[r2SCAN+rVV10] Li4Ca(O2)3 (space group P-6c2), (0001) surface: specific surface energy = 0.44 J m-2
[r2SCAN meta-GGA] alpha-diplatinum silicide, (213) face: specific surface energy = 1.52 J m-2
[r2SCAN+rVV10] Mg3Si2O5(OH)4 (space group P31m), (10-13) face: specific surface energy = 0.87 J m-2
[r2SCAN meta-GGA] BaSeF (space group C2/m), (113) face (remark: perhaps lowered by a distortion): specific surface energy = 0.28 J m-2
[r2SCAN+rVV10] KNaSb2Se4 (space group P1), (-111) surface: specific surface energy = 0.24 J m-2
[r2SCAN+rVV10] Te5S (space group C2), (11-1) surface: specific surface energy = 0.28 J m-2
[r2SCAN meta-GGA] γ-magnesium silver antimonide, (331) face (remark: perhaps lowered by a distortion): specific surface energy = 0.74 J m-2
[r2SCAN+rVV10] ordered In0.5Al0.5N (space group Pna21), (120) face: specific surface energy = 2.08 J m-2